Simulation summary

MgV4O8 (Pm) / r²SCAN+U / formation energy: -2.5 eV/atom
C13H17NO4 (P-1, triclinic) / r²SCAN+rVV10 / formation energy: -0.3 eV/atom